rev-vdW-DF2 gives an ordered monolayer of the thiol C18H38S (R-SH → RS* + H*, R = octadecyl, H* on a surface anion) on clean (10$\bar{1}$0) facet of GaN (4.06 molecules per nm², 2 per cell) (remark: not checked against measurements) a ΔE$_{rxn}$ per molecule (vs uncoated surface + gas, negative if favourable) of -4.19 eV and a grafting energy per unit area from the vapour onto the ungrafted surface (negative = favourable) of -17.0 eV/nm².
DD-PBE0 + transition-state theory with r²SCAN prefactors predicts that an O vacancy holding one H in amorphous In-Ga-Zn oxide (In:Ga:Zn = 4:1:1) (mean over sites) (remark: a learned potential made the glass; not checked against measurements; in r2SCAN it would probably ionise first at some sites) has a log10 hopping rate [s⁻¹], easiest (lowest-E$_a$) H hop among metals, charge +1, 100 °C of -8.1, a log10 hopping rate [s⁻¹], easiest (lowest-E$_a$) H hop among metals, charge +1, 250 °C of -1.9 and a log10 hopping rate [s⁻¹], easiest (lowest-E$_a$) H hop among metals, charge +1, 400 °C of 1.5.